- (001) scheelite-type calcium molybdate surface, 5.7 Å film: WC electron affinity χ 3.69 eV
- tetragonal IrN2Sr2 (I4/mmm): DFT-HSE06 calculated E_g 0.00 eV
- (311) cuprite cuprous oxide surface, 3.8 Å film: vdW-DF2 calculated E_g 0.49 eV [measured: bulk Cu2O (Pn-3m): band gap 2.17 eV (300 K, direct)]
- Pb3TeO4I2 (Amm2): DFT-PBEsol polycrystalline shear modulus in the Voigt-Reuss-Hill approximation 23.84 GPa, modulus of elasticity (Hill average) 60.86 GPa, Poisson's ratio (Voigt–Reuss–Hill average) 0.276, polycrystalline longitudinal sound velocity 3.086 km s⁻¹, polycrystalline transverse sound velocity 1.716 km s⁻¹
- orthorhombic Sr2Ta2O7 (strontium pyrotantalate) (Cmcm), Y_Sr (12-fold site), 1 in 8: DFT-r2SCAN unit-cell parameter a 3.948 Å, lattice parameter b 27.32 Å, unit cell dimension c 5.684 Å, change in average atomic volume -0.530 %
- (110) tetragonal Co2CuZr3 surface (P4/mmm), 6.7 Å film: DFT-PBEsol density of electronic states g(E) within roughly 0.2 eV on either side of the Fermi level 0.954 states/eV per atom
- ilmenite-type zinc metagermanate (R-3), Co_Zn, 12.5% Co: r²SCAN+rVV10 total magnetic moment per cell 3 μB, maximum spin magnetic moment on a single atom 2.619 μB
- orthorhombic Pt3Ti5 (Cmmm): DFT-PBEsol average volume per atom 15.4 Å³ per atom
- La2CoSiGe (Cm): DFT-r2SCAN average volume per atom 22.7 Å³ per atom
- orthorhombic BiO8SbV2 (Pnc2): DFT-PBEsol (remark: doubtful: the cell and its end members may not have kept one structure) enthalpy of mixing ΔH_mix from the Pbcn end members BiVO4 and SbVO4 -3.696 meV/atom
- KScSe2 (R-3m), (11-20) surface, 9.9 Å film: DFT-r2SCAN VBM depth below vacuum 4.58 eV
- orthorhombic ordered Ta0.5Nb0.5FeB (Amm2), V_Nb^×, 30-atom cell, from the pure elements: DFT-PBEsol defect formation enthalpy ΔH_f 4.92 eV